DFT results

harmonic transition-state theory on optB88-vdW//rev-vdW-DF2 gives H loss from AlH(CH₃)₂* to give Al(CH₃)₂* and H* on the Al-terminated (110) facet of Al₃Ta already carrying 8.6 Cl adatoms per nm² (1.4 nm² of surface per periodic cell) (remark: the same calculation in rev-vdW-DF2 missed its lab check on clean surfaces' barriers; the layer has a lower arrangement that the search missed; the surface itself rearranges; counts from the reactant's rearranged layer; may include a further rebuilding of the surface; the barrier may be too low, as DFT didn't follow the whole path) a log10 of the reaction probability per collision from the gas (300 °C, if the layer doesn't block it) of 0.0. r2SCAN+rVV10 predicts that the polar Pca2₁ phase of Hf₀.₅Zr₀.₅O₂ with 6.25 cat.% Sr and 12.5 cat.% Nb (unstressed, one Hf₁₃Zr₁₃Nb₄Sr₂O₆₄ SQS, uniform polarization inversion, polar → tetragonal → reversed polar) (remark: not checked against measurements; probably an upper bound) has a switching barrier of 39.4 meV per formula unit. optB88-vdW//rev-vdW-DF2 predicts that H₂O₂/Mo(110) with 2.3 EtCp nm⁻² preadsorbed (1.75 nm² of surface per periodic cell) (remark: the same calculation in rev-vdW-DF2 missed its lab check on clean surfaces; an adsorbed state may be short-lived) has an adsorption energy (negative if bound) of -0.58 eV. hybrid DFT (HSE06) predicts that Al on Hf's site next to Sn on Hf's site in monoclinic HfO2 (P21/c) (charge 0, spin 1/2, about C1 symmetry, nucleus: Hf with 7 O at 2.03 to 2.28 Å, 2.28 Å from the atom with the most spin) (remark: a lower, rearranged state exists; the isotropic part lacks core polarization) has a principal ¹⁷⁷Hf hyperfine value (smallest in size) of -14.6 MHz, a principal ¹⁷⁷Hf hyperfine value (middle in size) of -15.1 MHz and a principal ¹⁷⁷Hf hyperfine value (largest in size) of -17.3 MHz.